We ran LAK on r2SCAN geometries on a Ga atom (bonded to 4 O; 3.97 Å from the defect) at an O vacancy (charge +2; the missing O was bonded to 2 Ga and 1 Zn; nearest metals Zn at 2.1 Å, Ga at 2.4 Å, Ga at 2.6 Å, Ga at 2.9 Å and Ga at 3.2 Å) in amorphous gallium zinc oxide with an atomic Ga:Zn ratio of 5:1 (remark: such values missed their lab check; a learned potential made the glass) and found that its quadrupole interaction constant C_Q of the ⁷¹Ga nucleus is -21.4 MHz.
When PF3 adsorbed on Ni-terminated δ-Ni2Si(100) (axes b < a < c) precovered with 15.3 Si per nm² (1.05 nm² cell) is calculated with rev-vdW-DF2 (remark: this method missed its lab check on clean surfaces), the E_ads (negative if bound) is -0.32 eV.
We ran r2SCAN on HSE06 geometries on a complex of substitutional sulfur on the oxygen site and a missing silicon atom in α-quartz silicon(IV) oxide (charge -1, spin 1/2, about C1 symmetry, nucleus: O with 2 Si at 1.61 to 1.65 Å, 4.6 Å from the atom with the most spin) (remark: this charge is never the stable one; in a test radical the isotropic part was over 25% off the all-electron value) and found that its ¹⁷O Fermi contact term is -4.98 MHz and its anisotropic ¹⁷O hyperfine coupling constant b (A∥ = a + 2b) is -2.43 MHz.
When an N atom (bonded to H and 2 C, and to Rh of the surface) of intact adsorbed HNEt2 on clean Rh(111) (coverage 1.01 per nm²) is calculated with r2SCAN ΔSCF on r2SCAN+rVV10 geometries (remark: not checked against measurements), the core-level N 1s binding-energy shift (relative to N bonded to H and 2 C in gaseous HNEt2, after adding the adsorbate-free surface's work function) is 0.32 eV, the initial-state part of the N 1s shift (relative to N bonded to H and 2 C in gaseous HNEt2, after adding the adsorbate-free surface's work function) is 3.28 eV and the final-state (screening) part of the N 1s shift (relative to N bonded to H and 2 C in gaseous HNEt2, after adding the adsorbate-free surface's work function) is -2.96 eV.